Calculated properties

compound  space group  functional  remark  mixing energy relative to Ge₂BiNbO₆ and Ge₂BiTaO₆ in the R3 structure [meV per atom]
triclinic Ge₄Bi₂TaNbO₁₂  P1, No. 1  rev-vdW-DF2  doubtful: the cell and its end members may not have kept one structure  2.014